Computed values

At the PBEsol ΔSCF on r²SCAN+rVV10 geometries level, a Hf atom (bonded to 4 O, and to O of the surface) of intact adsorbed Hf(OMe)4 on amorphous SiO$_2$ surface at a coverage of 4.1 F atoms per nm² (coverage 0.69 per nm²) (remark: not checked against measurements; one small patch, and a learned potential made the glass; the surface is metastable, as it has a lower form; at best metastable, as a reacted form is lower; less sure for a transition metal in a compound) shows a core-level Hf 4f7/2 binding-energy shift (relative to Hf bonded to 4 O in gaseous Hf(OMe)4) of 0.94 eV.

At the harmonic transition-state theory on optB88-vdW//rev-vdW-DF2 level, the reaction Cu(P(CH3)3)(acac)* → Cu(acac)* + P(CH3)3* on Al/Cu-terminated η2-CuAl(001) (axes b < c < a) (acac: acetylacetonate) (remark: the same calculation in rev-vdW-DF2 missed its lab check on barriers) shows a log10 of the forward rate constant in s⁻¹ (200 °C) of 4.6, a log10 of the forward rate constant in s⁻¹ (300 °C) of 6.0, a log10 of the forward rate constant in s⁻¹ (400 °C) of 6.9, a log10 of the backward rate constant in s⁻¹ (300 °C, per site at unit coverages) of 4.1 and a log10 of the reaction probability per collision from the gas (300 °C) of 0.0.

At the r2SCAN level, an O atom (bonded to 3 In and 1 Ga; 3.80 Å from the defect) at interstitial H (charge -1; as H on metal; nearest metals In at 1.8 Å, Ga at 1.9 Å, In at 2.5 Å, Zn at 2.6 Å and In at 3.2 Å) in amorphous In-Ga-Zn-O (In:Ga:Zn = 2:3:1) (remark: not checked against measurements; a learned potential made the glass; usually not the lowest form at this charge; without the cell's charged background, about 0.2 eV higher per unit of positive charge; with the core hole its sign may differ) shows an initial-state O 1s binding-energy shift (relative to its element's mean in the defect-free film) of 0.99 eV and an initial-state O 1s binding-energy shift (relative to the same atom without the defect) of 0.01 eV.

At the HSE06 level, O-site N near the a-Al$_2$O$_3$/a-InGaZn$_4$O$_7$ interface (2.3 Å into the amorphous Al2O3 from interface 1, at a site bonded to 4 Al) (remark: one site in one model; includes a wider rearrangement of the stack; not converged with the cell's size; this method missed its lab check) shows a transition level above valence band of amorphous InGaZn4O7 (+4/0) of 1.86 eV, a transition level below conduction band of amorphous InGaZn4O7 (+4/0) of 0.62 eV, a transition level above valence band of amorphous Al2O3 (+4/0) of 1.83 eV and a transition level below conduction band of amorphous Al2O3 (+4/0) of 3.60 eV.

According to r²SCAN+rVV10 on rev-vdW-DF2 geometries, an ordered monolayer of the sulfonic acid C8H18O3S (R-SO3H → RSO3* + H*, R = octyl, H* on a surface anion) on pristine (10$\bar{1}$0) face of AlN (remark: this kind of calculation missed its lab check) has a packing density with the lowest energy per molecule (out of 2.59, 3.24 and 4.32) of 3.24 molecules/nm².

According to HSEsol, a defect pair of calcium on the gallium site and zirconium on the gallium site (Ca$_\text{Ga}$–Zr$_\text{Ga}$) in β-gallium sesquioxide in C2/m, monoclinic (in its lowest form at each charge) (remark: not checked against measurements) has a lowest principal value of the elastic dipole (positive if it expands the crystal) (charge 0) of 22.0 eV, a middle principal value of the elastic dipole (positive if it expands the crystal) (charge 0) of 24.3 eV and a highest principal value of the elastic dipole (positive if it expands the crystal) (charge 0) of 27.0 eV.

According to rev-vdW-DF2, Si$_2$Cl$_6$* dissociation to SiCl$_2$SiCl$_3$* and Cl* on C$_6$H$_6$-precovered (1.7 nm⁻²), Si-terminated C54-TiSi$_2$(111) (1.82 nm² cell) (remark: this method missed its lab check on clean surfaces' barriers; the clean surface's cell may differ in width; it binds differently on the clean surface) has an energy of the transition state less that on the clean surface, both relative to the gas of -0.32 eV.

At the RPBE on rescaled r²SCAN geometries level, a freestanding 2.32 nm (0001) film of hexagonal titanium in P6$_3$/mmc, hexagonal (10 atomic layers, 300 K, current along [11-20]) (remark: not checked against measurements; functionals differ widely on its moments) shows a ballistic conductance per width (Fermi level shifted by -0.2 eV) of 17.7 G₀/nm, a ballistic conductance per width (Fermi level shifted by -0.1 eV) of 16.4 G₀/nm, a ballistic conductance per width (Fermi level shifted by +0.1 eV) of 22.8 G₀/nm and a ballistic conductance per width (Fermi level shifted by +0.2 eV) of 30.2 G₀/nm.